LaPdGe [P-6m2] was studied in DFT (r2SCAN), where its n(La 5d) per atom summed over filled states equals 2.0, its normalized first moment of the occupied La 5d projected density of states about EF equals -2.42 eV, its n(La 4f) per atom summed over filled states equals 0.2, its normalized first moment of the occupied La 4f projected density of states about EF equals -1.62 eV, its n(Pd 4d) per atom summed over filled states equals 9.2 and its normalized first moment of the occupied Pd 4d projected density of states about EF equals -3.16 eV. SrCaOTe [P4/nmm] was studied in DFT (r2SCAN), where its n(O 2p) per atom summed over filled states equals 5.4, its DOS-weighted average of E − E_VBM over occupied O 2p states equals -1.98 eV, its n(Te 5s) per atom summed over filled states equals 1.8, its DOS-weighted average of E − E_VBM over occupied Te 5s states equals -9.68 eV, its n(Te 5p) per atom summed over filled states equals 5.4 and its DOS-weighted average of E − E_VBM over occupied Te 5p states equals -1.23 eV. Ta2RhSe6 [C2/m] was studied in r2SCAN+rVV10, where its n(Rh 4d) per atom summed over filled states equals 8.0, its normalized first moment of the occupied Rh 4d projected density of states about EF equals -3.86 eV, its n(Ta 5d) per atom summed over filled states equals 3.7, its n(Se 4p) per atom summed over filled states equals 4.3 and its normalized first moment of the occupied Se 4p projected density of states about EF equals -3.97 eV. CsCeP2S6 [P21/c] was studied in r2SCAN+rVV10, where its n(Cs 5p) per atom summed over filled states equals 6.0, its DOS-weighted average of E − E_VBM over occupied Cs 5p states equals -8.18 eV, its n(Ce 5d) per atom summed over filled states equals 1.7, its n(Ce 4f) per atom summed over filled states equals 1.2, its DOS-weighted average of E − E_VBM over occupied Ce 4f states equals -0.18 eV and its n(P 3p) per atom summed over filled states equals 2.9. Within DFT (r2SCAN), YbAg2Si2 [I4/mmm] is found to have a n(Yb 5d) per atom summed over filled states of 2.0, a normalized first moment of the occupied Yb 5d projected density of states about EF of -3.82 eV, a n(Yb 4f) per atom summed over filled states of 13.7, a normalized first moment of the occupied Yb 4f projected density of states about EF of -0.32 eV, a n(Ag 4d) per atom summed over filled states of 9.7 and a normalized first moment of the occupied Ag 4d projected density of states about EF of -5.60 eV. LiPaGeS4 [Imma] was studied in DFT (r2SCAN), where its n(Pa 6d) per atom summed over filled states equals 2.7, its n(Pa 5f) per atom summed over filled states equals 1.6, its DOS-weighted average of E − E_VBM over occupied Pa 5f states equals -1.87 eV, its n(Ge 4s) per atom summed over filled states equals 1.9, its DOS-weighted average of E − E_VBM over occupied Ge 4s states equals -5.84 eV and its n(Ge 4p) per atom summed over filled states equals 1.7. Within r2SCAN+rVV10, Rb3K3MgBr8 [R-3m] is found to have a n(Rb 4p) per atom summed over filled states of 6.0, a DOS-weighted average of E − E_VBM over occupied Rb 4p states of -8.84 eV, a n(K 3p) per atom summed over filled states of 6.0, a DOS-weighted average of E − E_VBM over occupied K 3p states of -11.55 eV, a n(Br 4p) per atom summed over filled states of 5.8 and a DOS-weighted average of E − E_VBM over occupied Br 4p states of -0.65 eV. Within r2SCAN+rVV10, gold(II) fluoride [Cmce] is found to have a n(Au 5d) per atom summed over filled states of 9.2, a DOS-weighted average of E − E_VBM over occupied Au 5d states of -2.68 eV, a n(F 2p) per atom summed over filled states of 5.6 and a DOS-weighted average of E − E_VBM over occupied F 2p states of -4.73 eV. Rb3K2CuAs2 [R-3m] was studied in r2SCAN+rVV10, where its n(Rb 4p) per atom summed over filled states equals 6.0, its DOS-weighted average of E − E_VBM over occupied Rb 4p states equals -12.60 eV, its n(K 3p) per atom summed over filled states equals 6.0, its DOS-weighted average of E − E_VBM over occupied K 3p states equals -14.88 eV, its n(Cu 3d) per atom summed over filled states equals 9.8 and its DOS-weighted average of E − E_VBM over occupied Cu 3d states equals -1.99 eV. Within r2SCAN+rVV10, NH4(HF)7F [P21/c] is found to have a n(N 2p) per atom summed over filled states of 4.2, a DOS-weighted average of E − E_VBM over occupied N 2p states of -4.21 eV, a n(H 1s) per atom summed over filled states of 0.3, a DOS-weighted average of E − E_VBM over occupied H 1s states of -4.64 eV, a n(F 2p) per atom summed over filled states of 5.6 and a DOS-weighted average of E − E_VBM over occupied F 2p states of -1.44 eV. Within DFT (r2SCAN), LaY5Al4 [P4/mmm] is found to have a n(Al 3p) per atom summed over filled states of 2.2 and a normalized first moment of the occupied Al 3p projected density of states about EF of -2.20 eV. Ba2NiRhGa6 [R-3m] was studied in DFT (r2SCAN), where its n(Ba 5p) per atom summed over filled states equals 5.9, its normalized first moment of the occupied Ba 5p projected density of states about EF equals -13.84 eV, its n(Ni 3d) per atom summed over filled states equals 8.9, its normalized first moment of the occupied Ni 3d projected density of states about EF equals -2.21 eV, its n(Rh 4d) per atom summed over filled states equals 8.4 and its normalized first moment of the occupied Rh 4d projected density of states about EF equals -3.01 eV.